Simulation summary

1. K2MgC4 (I-42d): DD-r²SCANH calculated energy gap 7.05 eV
2. YAc3Te6 (P2_1/m): r²SCAN+rVV10 magnetic moment per atom 0.00 μB per atom